{"formula": "diffusion of the pair of substitutional S and a vacancy on Sc sites in bulk L12 Al3Sc", "xc": "r2SCAN", "remark": "not checked against measurements; a path might leave an antisite behind; may depend on the cell's width", "activation energy for migration [eV]": 3.22}
{"formula": "Al3Ni2", "sg": "No. 164", "case": "rhodium diffusion by exchange with a vacancy, on Ni's site, paired with a vacancy of Ni", "xc": "RPBE on r²SCAN geometries", "remark": "not checked against measurements; activation energies built on it missed their lab check", "Em in the (001) plane [eV]": 2.50, "upper bound on the migration barrier for three-dimensional diffusion [eV]": 2.54, "maximum saddle-point energy of the dopant-moving jumps, with the lowest dopant–vacancy pair as zero [eV]": 2.54}
{"formula": "diffusion of the interstitial H along the Σ11 (113)[1-10] symmetric tilt grain boundary in fluorite NiSi2", "xc": "r2SCAN", "remark": "not checked against measurements", "migration energy along [1-10] [eV]": 0.51, "migration energy along [33-2] [eV]": 0.92, "excess migration barrier over bulk for the easiest direction [eV]": 0.23, "migration barrier in the easiest direction minus the bulk's, plus the segregation energy [eV]": -0.98}
{"formula": "diffusion of the interstitial H in bulk θ-CuAl2", "xc": "r²SCAN+rVV10", "remark": "the same calculation in r2SCAN missed its lab check", "activation energy for migration [eV]": 0.07}